- WSi₂ on a CdSe (0001̄) substrate: DFT (r2SCAN) areal energy density of the interface 1.88 J/m2